Simulation summary

[transition-state theory on r2SCAN+rVV10] amorphous TiO2 surface with an OH density of 4.1 nm⁻², reaction O-H* + Ru(EtCp)2 → O-Ru(EtCp)* + EtCpH (Ru(EtCp)2 = bis(ethylcyclopentadienyl)ruthenium) at a full inhibitor layer of trimethoxy(propyl)silane (bound by Si(nPr)(OMe)3 + H* → SiC5H13O2* + CH4O; 2.0 per nm²), less one molecule per cell,, at a gas pressure of 10 Pa, in a 1.46 nm² simulation cell (remark: not checked against measurements; one patch of a glass that a learned potential made; with estimated vibrations): log10(k_des/s⁻¹) of the gaseous product at 250 °C = 2.5, log10 of the forward turnover frequency in s⁻¹ at 250 °C, neglecting the reverse reaction = -9.8
[transition-state theory on r2SCAN+rVV10] amorphous SiO2 surface with an OH density of 4.1 nm⁻², reaction [C4H9O3P]H* + RuCp2 → [C4H9O3P]Ru(C5H5)* + CpH (RuCp2 = bis(cyclopentadienyl)ruthenium) at a full inhibitor layer of butylphosphonic acid (bound by BuPO3H2 + OH* → PC4H10O3* + H2O; 3.4 per nm²), at a gas pressure of 10 Pa, in a 1.45 nm² simulation cell (remark: not checked against measurements; one patch of a glass that a learned potential made; the slab has a lower form; with estimated vibrations): log10(k_des/s⁻¹) of the gaseous product at 250 °C = 7.1, log10 of the reaction probability per impingement at T = 250 °C = -22.8
[transition-state theory on r2SCAN+rVV10] amorphous Ta2O5 surface with an OH density of 4.7 nm⁻², reaction C4H9S* → C4H8 + S* + H* at a full inhibitor layer of butanethiol (bound by BuSH + OH* → C4H9S* + H2O; 3.1 per nm²), lateral cell area: 1.27 nm² (remark: this method missed its lab check on layers' densities and losses; one patch of a glass that a learned potential made; the slab has a lower form): log10(k_des/s⁻¹) of the gaseous product at 250 °C = 12.4
[transition-state theory on r2SCAN+rVV10] amorphous Al2O3 surface with an OH density of 7.2 nm⁻², reaction C3H7O* + H* → iPrOH at a full inhibitor layer of isopropanol (bound by iPrOH + OH* → C3H7O* + H2O; 3.6 per nm²), lateral cell area: 1.11 nm² (remark: this method missed its lab check on layers' densities and losses; one patch of a glass that a learned potential made; the slab has a lower form): log10(k_des/s⁻¹) of the gaseous product at 250 °C = 9.4